First-principles data

DFT (r2SCAN) predicts that CrB-type YbSi (space group Cmcm) has a volume of 21.8 Å³ per atom.
DFT (r2SCAN) predicts that Ca3Hf2O7 (space group Cmc21) has a shear modulus of 79 GPa and a Young's modulus of 201 GPa.